Simulation summary

crystal & symmetry & case & method & remark & result \\
\hline
orthorhombic disilicon dinitride oxide & No. 36 & sinoite structure, axes c < b < a, in tension along [100], other stresses relaxed & r²SCAN & - & stiffness of the softest long-wavelength acoustic mode at a tensile strain of 20% 51.5 GPa; stiffness of the softest long-wavelength acoustic mode at a tensile strain of 27.5% 30.1 GPa \\
cubic nickel monoaluminide & No. 221 & under a constant hydrostatic tension of 2 GPa, in tension along [100], other stresses relaxed, stress and strain counted from the hydrostatic state & r²SCAN & past the first instability in r2SCAN & stiffness of the softest long-wavelength acoustic mode at a tensile strain of 40% -4.8 GPa; stiffness of the softest long-wavelength acoustic mode at a tensile strain of 42.5% -9.5 GPa; stiffness of the softest long-wavelength acoustic mode at a tensile strain of 47.5% -21.2 GPa; stiffness of the softest long-wavelength acoustic mode at a tensile strain of 52.5% -34.9 GPa \\
tetragonal titanium trialuminide & No. 139 & D022 structure, in shear on (001) along [010], other stresses relaxed & r²SCAN & - & stiffness of the softest long-wavelength acoustic mode at a shear strain of 21% 9.7 GPa \\
Ni3Al & Pm-3m & L12 structure, in shear on (111) along [-1-12], other stresses relaxed & PBEsol & - & stiffness of the softest long-wavelength acoustic mode at a shear strain of 14% 0.3 GPa \\
hexagonal zinc monoxide & No. 186 & wurtzite structure, in uniaxial strain normal to (11-20), lateral lattice held & r²SCAN & past the first instability in r2SCAN & stiffness of the softest long-wavelength acoustic mode at a tensile strain of 21% -176.0 GPa \\
TiO2 & I41/amd & anatase structure, in shear on (011) along [100], other stresses relaxed & r²SCAN & - & stiffness of the softest long-wavelength acoustic mode at a shear strain of 14% 20.9 GPa \\
hexagonal osmium & No. 194 & in tension along [10-10], other stresses relaxed & r²SCAN & past the first instability in r2SCAN & stiffness of the softest long-wavelength acoustic mode at a tensile strain of 15% 27.6 GPa \\
cubic cobalt monoaluminide & No. 221 & under a constant hydrostatic tension of 2 GPa, in tension along [111], other stresses relaxed, stress and strain counted from the hydrostatic state & r²SCAN & run without spin, though a magnetic state lies lower at the highest stress & stiffness of the softest long-wavelength acoustic mode at a tensile strain of 20% 19.0 GPa \\
orthorhombic Rh$_{2}$Si & No. 62 & Co2Si-type structure, axes b < a < c, in tension along [010], other stresses relaxed & r²SCAN & past the first instability in r2SCAN & stiffness of the softest long-wavelength acoustic mode at a tensile strain of 12.5% 7.7 GPa; stiffness of the softest long-wavelength acoustic mode at a tensile strain of 15% -31.2 GPa; stiffness of the softest long-wavelength acoustic mode at a tensile strain of 17.5% -133.6 GPa \\
cubic Mo$_{3}$Al & No. 223 & Cr3Si-type structure, in tension along [111], other stresses relaxed & r²SCAN & - & stiffness of the softest long-wavelength acoustic mode at a tensile strain of 20% 21.9 GPa \\
NbAl3 & I4/mmm & D022 structure, in biaxial tension in (110), equal strains in the plane, free along its normal & r²SCAN & past the first instability in r2SCAN & lowest Christoffel eigenvalue ρv² over all propagation directions (14% biaxial strain) 26.1 GPa \\
Ga2O3 & R-3c & corundum-type structure, in shear on (0001) along [1-100], other stresses relaxed & r²SCAN & - & stiffness of the softest long-wavelength acoustic mode at a shear strain of 15.8% 20.7 GPa \\
cubic platinum dialuminide & No. 225 & fluorite-type structure, in uniaxial strain normal to (110), lateral lattice held & r²SCAN & past the first instability in r2SCAN & stiffness of the softest long-wavelength acoustic mode at a tensile strain of 18% 14.7 GPa \\
RuSi & Pm-3m & in tension along [211], other stresses relaxed & r²SCAN & past the first instability in r2SCAN & stiffness of the softest long-wavelength acoustic mode at a tensile strain of 7.5% 63.8 GPa; stiffness of the softest long-wavelength acoustic mode at a tensile strain of 10% 50.0 GPa; stiffness of the softest long-wavelength acoustic mode at a tensile strain of 15% 23.5 GPa \\